Calculated properties

the study of a defect (r²SCAN, against HSE06's band edges) run on baddeleyite (O₂Zr), Mo_Zr finished: defect's formation energy in mid-gap, under the growth that favours it = 0.63 eV
the study of a defect (r²SCAN, against HSE06's band edges) run on monoclinic Ba₅Ge₂N₆ (space group C2/c), Al_Ge finished: defect's formation energy in mid-gap, under the growth that favours it = 0.69 eV, defect's formation energy in mid-gap on its cheapest site, under the growth that favours it = 0.69 eV
the study of a defect (r²SCAN+rVV10, against HSE06's band edges) run on orthorhombic AsMgPSn (space group I2₁2₁2₁), Alᵢ finished: defect's formation energy in mid-gap, under the growth that favours it = 2.89 eV, interstitial's formation energy in mid-gap, from its element = 1.63 eV
the study of a defect (r²SCAN+rVV10, against HSE06's band edges) run on In₂Te₅(I), Gaᵢ finished: defect's formation energy in mid-gap, under the growth that favours it = 1.72 eV, interstitial's formation energy in mid-gap, from its element = 0.76 eV
the study of a defect (r²SCAN+rVV10, against HSE06's band edges) run on KNaTe (space group Pnma), Sb on Te's site finished: defect's formation energy in mid-gap, under the growth that favours it = 0.72 eV
the study of a defect (r²SCAN+rVV10, against HSE06's band edges) run on orthorhombic S₂Sc₂Te (space group Immm), Liᵢ finished: defect's formation energy in mid-gap, under the growth that favours it = -0.19 eV, interstitial's formation energy in mid-gap, from its element = -1.91 eV
the study of a defect (r²SCAN+rVV10, against HSE06's band edges) run on orthorhombic Ag₂SeSnTe₂ (space group Cmc2₁), Niᵢ finished: defect's formation energy in mid-gap, under the growth that favours it = 1.50 eV, interstitial's formation energy in mid-gap, from its element = 0.77 eV
the study of a defect (r²SCAN, against HSE06's band edges) run on diamond-cubic Ge (space group Fd3̄m), Fe_Ge finished: defect's formation energy in mid-gap, under the growth that favours it = 1.95 eV
the study of a defect (r²SCAN+rVV10, against HSE06's band edges, with one trapped carrier's self-interaction removed) run on K2Pb3I8 (space group C2/m), Na on Pb's site finished: defect's formation energy in mid-gap, under the growth that favours it = 0.46 eV
the study of a defect (r²SCAN, against HSE06's band edges) run on monoclinic S₂SeZn₃ (space group Cc), Cd_Zn finished: defect's formation energy in mid-gap, under the growth that favours it = 0.26 eV
the study of a defect (r²SCAN, against HSE06's band edges) run on cubic O₃SrTi, Liᵢ finished: defect's formation energy in mid-gap, under the growth that favours it = -0.21 eV, interstitial's formation energy in mid-gap, from its element = -0.65 eV
the study of a defect (r²SCAN, against HSE06's band edges, with one trapped carrier's self-interaction removed) run on monoclinic ordered Hf₀.₅Zr₀.₅O₂ (space group P2₁/c), Mg_Zr finished: defect's formation energy in mid-gap, under the growth that favours it = -0.43 eV